Simulation summary

* Sr₂Bi₂O₂Te₃ in C2/m: r2SCAN+rVV10 elastic constant (C44) 18.9 GPa, elastic constant (C55) 28.0 GPa, elastic constant (C66) 12.1 GPa, elastic constant (C15) 2.1 GPa, elastic constant (C25) 3.6 GPa, elastic constant (C35) 4.9 GPa
* Bi₂CoPd₃O₈ in P1̄: r2SCAN+U reflectance (450 nm) 31 %, reflectance (550 nm) 28 %, reflectance (633 nm) 27 %, reflectance (650 nm) 27 %
* Ni₃CrSe₂S₂ in Cmm2: r²SCAN electrons per atom (filled shells, Ni 3d) 8.8, band centre from the Fermi level (filled shells, Ni 3d) -1.99 eV, electrons per atom (filled shells, Cr 3d) 5.3, band centre from the Fermi level (filled shells, Cr 3d) -2.73 eV, electrons per atom (filled shells, Se 4p) 4.4, band centre from the Fermi level (filled shells, Se 4p) -4.13 eV
* Ti₂FeIr₉ in P4/mmm: r²SCAN states at the Fermi level 0.72 per eV per atom
* BaRh₂Cu in R3m: r²SCAN elastic constant (C11) 201 GPa, elastic constant (C12) 80.4 GPa, elastic constant (C13) 18.9 GPa, elastic constant (C33) 118 GPa, elastic constant (C44) 9.1 GPa, elastic constant (C14) 4.7 GPa
* Zr₂AgIn₂ in C2/m: r²SCAN unscreened plasma energy of free electrons 2.78 eV, least unscreened plasma energy over polarisations 2.45 eV, lowest plasmon 13.36 eV, sunlight absorbed by an opaque piece 43 %, daylight through a 10 nm film 23 %, width of hyperbolic range 0.00 eV
* Ca3CoN3 in Cmcm: r²SCAN mean Bader charge (Ca) 1.43 e, mean Bader charge (Co) 0.64 e, mean Bader charge (N) -1.64 e
* MnFe2AlC in C2/m: r²SCAN largest spin moment within a sphere 2.61 μB
* dirhodium phosphide in Fm3̄m: r²SCAN mean Bader basin volume (Rh) 15.1 Å³, mean Bader basin volume (P) 11.6 Å³
* La₂Cu₃ZnGe₄ in P4̄m2: r²SCAN colour CIELAB (L*) 77, colour CIELAB (a*) -1, colour CIELAB (b*) 0.00, colour CIELAB (C*) 1
* NiZn₂Al₆ in P6̄2m: r²SCAN colour CIELAB (L*) 89, colour CIELAB (a*) 2, colour CIELAB (b*) -4, colour CIELAB (C*) 4
* C6H8O5 in P2/c: r2SCAN+rVV10 electrons per atom (filled shells, C 2p) 2.5, band centre from the valence band top (filled shells, C 2p) -5.69 eV, electrons per atom (filled shells, H 1s) 0.4, band centre from the valence band top (filled shells, H 1s) -8.06 eV, electrons per atom (filled shells, O 2p) 4.7, band centre from the valence band top (filled shells, O 2p) -5.91 eV